scission of Ti(C6H6)2* into Ti(C6H6)* and C6H6* on Si-terminated TiSi2 (111) in the C54 structure, precovered with 5.5 I atoms per nm², 1.82 nm² cell by rev-vdW-DF2 (remark: this method missed its lab check on clean surfaces' barriers; DFT didn't follow the whole path; it binds differently on the clean surface; the clean surface's value is doubtful) → transition-state energy relative to that on the clean surface, both referenced to the gas phase -0.56 eV
the reaction Rh(hfac)(CO)2* → Rh(CO)2* + hfac* on Rh(211) precovered with 10.1 H per nm², 1.78 nm² cell, hfac: hexafluoroacetylacetonate by optB88-vdW//rev-vdW-DF2 (remark: the same calculation in rev-vdW-DF2 missed its lab check on clean surfaces' barriers; the barrier may be far too high, as the path may not begin at the reactant's lowest pose; DFT didn't follow the whole path; it binds differently on the clean surface; the clean surface's value is doubtful) → transition-state energy relative to that on the clean surface, both referenced to the gas phase 1.63 eV
dissociation of adsorbed HCOOH into adsorbed CHOH and O on Ir(111) with 1.9 preadsorbed Cp ligands per nm², 1.61 nm² cell by RPBE//rev-vdW-DF2 (remark: the layer has a lower arrangement that the search missed; the clean surface's cell may differ in width) → transition-state energy relative to that on the clean surface, both referenced to the gas phase 0.18 eV
reaction Ni(tmeda)Cl2* → Ni(CH3N(CH2)CH2CH2N(CH3)CH3)Cl2* + H* on Ni/Si-terminated NiSi(111) precovered with 2.6 H per nm², 1.54 nm² cell, tmeda: tetramethylethylenediamine by optB88-vdW//rev-vdW-DF2 (remark: the same calculation in rev-vdW-DF2 missed its lab check on clean surfaces' barriers; only an estimate, as no saddle converged; it binds differently on the clean surface) → transition-state energy relative to that on the clean surface, both referenced to the gas phase 1.05 eV
acac ligand detachment from Ru(acac)3* to give Ru(acac)2* + acac* on Ru(0001) with Zn preadsorbed at 15.7 × 10¹⁴ atoms/cm², 1.59 nm² cell, acac: acetylacetonate by optB88-vdW//rev-vdW-DF2 (remark: the same calculation in rev-vdW-DF2 missed its lab check on clean surfaces' barriers; DFT didn't follow the whole path; it binds differently on the clean surface; the clean surface's value is doubtful) → transition-state energy relative to that on the clean surface, both referenced to the gas phase 2.68 eV
the reaction AlCl3* → AlCl2* + Cl* on Al/Ir-terminated IrAl(110) precovered with 15.6 Ir per nm², 1.02 nm² cell by optB88-vdW//rev-vdW-DF2 (remark: the same calculation in rev-vdW-DF2 missed its lab check on clean surfaces' barriers; the clean surface's value is doubtful) → transition-state energy relative to that on the clean surface, both referenced to the gas phase -0.26 eV
Co(CO)(NO)* → Co(NO)* + CO* on O-precovered (11.0 nm⁻²) Al/Co-terminated CoAl(110), 0.91 nm² cell by RPBE//rev-vdW-DF2 (remark: the surface itself rearranges; the program warned about an electronic state; it binds differently on the clean surface) → transition-state energy relative to that on the clean surface, both referenced to the gas phase 1.34 eV
SiH2Cl2* → SiH2Cl* + Cl* on Co/Si-terminated CoSi(100) with 3.4 preadsorbed CO per nm², 1.17 nm² cell by RPBE//rev-vdW-DF2 (remark: the barrier may be too high, as the path starts above the reactants' lowest state; the clean surface's value is doubtful) → transition-state energy relative to that on the clean surface, both referenced to the gas phase 0.39 eV
the reaction Si3H8* → SiH3SiH2* + SiH3* on Si-terminated NbSi2(10-12) precovered with 7.8 CH3 per nm², 1.53 nm² cell by r2SCAN+rVV10//rev-vdW-DF2 (remark: the same calculation in rev-vdW-DF2 missed its lab check on clean surfaces' barriers; the saddle has no imaginary mode on a rigid slab; the surface itself rearranges; the layer rearranges into a higher form than its reference, and a lower one may exist; may include a further rebuilding of the surface; it binds differently on the clean surface; the clean surface's value is doubtful; further bonds break past the saddle) → transition-state energy relative to that on the clean surface, both referenced to the gas phase 2.36 eV
SiH3Cl* dissociation to SiH2Cl* + H* on the (10-12) face of Si-terminated TaSi2 carrying 7.9 CH3 per nm², 1.53 nm² cell by RPBE//rev-vdW-DF2 (remark: the layer has a lower arrangement that the search missed; the surface itself rearranges) → transition-state energy relative to that on the clean surface, both referenced to the gas phase 1.11 eV
HCHO(ads) → HCO(ads) + H(ads) on Mo(110) at a (CH3)3CN precoverage of 2.9 nm⁻², 1.75 nm² cell by optB88-vdW//rev-vdW-DF2 (remark: the same calculation in rev-vdW-DF2 missed its lab check on clean surfaces' barriers; the clean surface's cell may differ in width) → transition-state energy relative to that on the clean surface, both referenced to the gas phase 0.16 eV
the reaction Al(CH3)2Cl* → Al(CH3)Cl* + CH3* on Al/Ni-terminated NiAl(110) precovered with 1.2 iPr-amd per nm², 1.64 nm² cell, iPr-amd: N,N'-diisopropylacetamidinate by optB88-vdW//rev-vdW-DF2 (remark: the same calculation in rev-vdW-DF2 missed its lab check on clean surfaces' barriers; the barrier may be too high, as the path starts above the reactants' lowest state; the saddle has no imaginary mode on a rigid slab; the clean surface's cell may differ in width) → transition-state energy relative to that on the clean surface, both referenced to the gas phase 0.51 eV
AlH(CH3)2* → AlH(CH3)* + CH3* on Cl-precovered (8.6 nm⁻²) Al/Sc-terminated Al3Sc(111), 1.16 nm² cell by optB88-vdW//rev-vdW-DF2 (remark: the same calculation in rev-vdW-DF2 missed its lab check on clean surfaces' barriers; it binds differently on the clean surface) → transition-state energy relative to that on the clean surface, both referenced to the gas phase 1.05 eV
reaction MoH2Cp2* → MoHCp2* + H* on Si-terminated tetragonal MoSi2(112) precovered with 3.6 N(CH3)2 per nm², 1.65 nm² cell by rev-vdW-DF2 (remark: this method missed its lab check on clean surfaces' barriers; it binds differently on the clean surface) → transition-state energy relative to that on the clean surface, both referenced to the gas phase 1.22 eV
reaction PtCl2(CO)2* → PtCl2(CO)* + CO* on Si-terminated PtSi(011) (axes b < a < c) precovered with 5.7 Cl per nm², 1.58 nm² cell by r2SCAN+rVV10//rev-vdW-DF2 (remark: the same calculation in rev-vdW-DF2 missed its lab check on clean surfaces' barriers; the saddle has no imaginary mode on a rigid slab; the surface itself rearranges; the layer rearranges into a higher form than its reference, and a lower one may exist; it binds differently on the clean surface; the clean surface's value is doubtful) → transition-state energy relative to that on the clean surface, both referenced to the gas phase 2.75 eV
reaction RhCl3* + Si* → RhCl2* + SiCl* on Si-terminated MnP-type RhSi(011) (axes b < a < c) precovered with 12.6 Si per nm², 1.58 nm² cell by rev-vdW-DF2 (remark: this method missed its lab check on clean surfaces' barriers; the barrier may be too high, as the path starts above the reactants' lowest state; the surface itself rearranges; the layer rearranges into a higher form than its reference, and a lower one may exist; the search may have missed a lower arrangement of the layer; the clean surface's value is doubtful; further bonds break past the saddle) → transition-state energy relative to that on the clean surface, both referenced to the gas phase 1.15 eV
TiF2* dissociation into TiF* and F* on Al-terminated Al3Ti(110) with 10.7 preadsorbed C atoms per nm², 1.4 nm² cell by rev-vdW-DF2 (remark: this method missed its lab check on clean surfaces' barriers; the layer has a lower arrangement that the search missed; the saddle has no imaginary mode on a rigid slab; the surface itself rearranges; counts from the reactant's rearranged layer; the top may be too high, as its layer is in a higher form than the reactant's; may include a further rebuilding of the surface; the saddle is mainly another motion than the bond's breaking) → transition-state energy relative to that on the clean surface, both referenced to the gas phase -2.80 eV
the reaction W(CH3)6* → W(CH2)(CH3)5* + H* on Si-terminated tetragonal WSi2(112) precovered with 3.2 N(CH3)2 per nm², 1.24 nm² cell by RPBE//rev-vdW-DF2 (remark: the clean surface's value is doubtful) → transition-state energy relative to that on the clean surface, both referenced to the gas phase 0.60 eV
reaction Si2H6* → 2 SiH3* on Si-terminated IrSi(011) (axes b < a < c) precovered with 7.6 Si per nm², 1.57 nm² cell by optB88-vdW//rev-vdW-DF2 (remark: the same calculation in rev-vdW-DF2 missed its lab check on clean surfaces' barriers; it binds differently on the clean surface; the clean surface's value is doubtful) → transition-state energy relative to that on the clean surface, both referenced to the gas phase 0.00 eV
reaction Ru(Me-amd)2(CO)2* → Ru(Me-amd)(CO)2* + Me-amd* on Al-terminated RuAl(100) precovered with 2.5 CH3 per nm², 1.61 nm² cell, Me-amd: N,N'-dimethylacetamidinate by RPBE//rev-vdW-DF2 (remark: the barrier may be far too high, as the path may not begin at the reactant's lowest pose; the clean surface was searched harder than the layer; DFT didn't follow the whole path; the clean surface's value is doubtful; it binds differently on the clean surface) → transition-state energy relative to that on the clean surface, both referenced to the gas phase -0.34 eV
HF* → F* + H* on Al-terminated Al3Ta(110) with 17.2 F/nm² preadsorbed, 1.4 nm² cell by optB88-vdW//rev-vdW-DF2 (remark: the same calculation in rev-vdW-DF2 missed its lab check on clean surfaces' barriers; the layer has a lower arrangement that the search missed; the surface itself rearranges; counts from the reactant's rearranged layer; the top may be too high, as its layer is in a higher form than the reactant's; may include a further rebuilding of the surface; the layer is metastable; it binds differently on the clean surface) → transition-state energy relative to that on the clean surface, both referenced to the gas phase 0.76 eV
SiCl4* scission to SiCl3* + Cl* on Si-terminated Mo3Si (110) precovered by 4.4 Cl nm⁻², 1.35 nm² cell by rev-vdW-DF2 (remark: this method missed its lab check on clean surfaces' barriers; DFT didn't follow the whole path; it binds differently on the clean surface; the clean surface's value is doubtful) → transition-state energy relative to that on the clean surface, both referenced to the gas phase -0.10 eV
reaction TiI4* → TiI3* + I* on Al-terminated γ-TiAl(110) precovered with 3.7 CH3CH(CH2)CH3 per nm², 1.37 nm² cell by r2SCAN+rVV10//rev-vdW-DF2 (remark: the same calculation in rev-vdW-DF2 missed its lab check on clean surfaces' barriers; the surface itself rearranges; the energy of spin polarization is rev-vdW-DF2's; the layer rearranges into a higher form than its reference, and a lower one may exist; may include a further rebuilding of the surface; the slab's lower magnetic state isn't used; it binds differently on the clean surface; DFT didn't follow the whole path; the clean surface's value is doubtful) → transition-state energy relative to that on the clean surface, both referenced to the gas phase 1.25 eV
reaction H2* → 2 H* on Ru/Si-terminated CsCl-type RuSi(110) precovered with 14.4 H per nm², 0.97 nm² cell by r2SCAN+rVV10//rev-vdW-DF2 (remark: the same calculation in rev-vdW-DF2 missed its lab check on clean surfaces' barriers; getting through the layer probably has a higher barrier; it binds differently on the clean surface; the top lies below the separated reactants or products) → transition-state energy relative to that on the clean surface, both referenced to the gas phase 0.18 eV
reaction Ni(CH2CHCH2)(Cp)* → Ni(cyclo[CCHCHCHCH])(CH2CHCH2)* + H* on Ni-terminated δ-Ni2Si(100) (axes b < a < c) precovered with 3.8 Cl per nm², 1.05 nm² cell by rev-vdW-DF2 (remark: this method missed its lab check on clean surfaces' barriers; the layer rearranges into a higher form than its reference, and a lower one may exist; it binds differently on the clean surface) → transition-state energy relative to that on the clean surface, both referenced to the gas phase 0.80 eV